First-principles data

* Mg₅SSe₄ (space group Immm): PET-OMat-S (machine-learned potential) B_0 63 GPa
* GaInCu₂ (space group P4/mmm): HSE atomic volume 15.9 Å^3/atom
* Rb4SeTe (space group R-3m), -2.4% biaxial strain in the (11-20) plane: GGA-PBEsol lowest ω_opt(Γ) (< 0 if imaginary) 33.89 cm-1, mean electronic dielectric constant ε_∞ 3.499, isotropically averaged refractive index n(λ → ∞) 1.871
* Sn₈IrZn₃ (space group Pm3̄m): GGA-PBEsol (remark: without LO-TO splitting) highest phonon wavenumber at q = 0 (without LO–TO splitting) 156 cm-1
* Sn₂InPdBa (space group I4mm): GGA-PBEsol ρλ figure of merit for basal-plane transport 24.44 10⁻¹⁶ Ω m², out-of-plane (c-axis) ρλ product 21.01 10⁻¹⁶ Ω m², Poisson's ratio ν_H in the Hill approximation 0.312, longitudinal sound velocity v_l (polycrystalline) 3.598 km/s, isotropic aggregate V_S 1.881 km/s, Debye temperature derived from elastic moduli 210.4 K
* AgGa5Te8 (space group P-42m): GGA-PBEsol modulus of rigidity (Hill average) 17.09 GPa, isotropic Young's modulus in the Voigt–Reuss–Hill (VRH) scheme 43.80 GPa, c11 51.98 GPa, c12 31.93 GPa, c13 22.99 GPa
* ZnCdTl₂F₆ (space group P4/mmm), pressure: 4 GPa: GGA-PBEsol atomic volume 14.8 Å^3/atom
* Ag₃Au (space group I4/mmm), under biaxial strain of -3% in the (001) plane: GGA-PBEsol (remark: without LO-TO splitting) highest phonon wavenumber at q = 0 (without LO–TO splitting) 170 cm-1